r²SCAN predicts that YNiGe3 [Cmmm] has a superconducting Tc (mu* = 0.10) of 0.90 K and a superconducting Tc (mu* = 0.16) of 0.17 K.
r²SCAN predicts that Nb10Ge7 [P-31m] has a superconducting Tc (mu* = 0.10) of 2.9 K and a superconducting Tc (mu* = 0.16) of 0.99 K.
r²SCAN gives HfVSi [P4/nmm] a superconducting Tc (mu* = 0.10) of 0.00 K and a superconducting Tc (mu* = 0.16) of 0.00 K.
PBEsol + spin-orbit coupling gives Zr5Sb3As [P63/mcm] a superconducting Tc (mu* = 0.10) of 3.2 K and a superconducting Tc (mu* = 0.16) of 1.2 K.